scalar-relativistic LDA gives an isolated neutral H–Ne atom pair (lowest electronic state found, classical scattering by the repulsive part of the potential, by centre-of-mass energy) (remark: not checked against measurements) a σ_MT(E = 100 eV) of 0.406 Å², a σ_MT(E = 300 eV) of 0.170 Å² and a σ_MT(E = 1000 eV) of 0.0476 Å².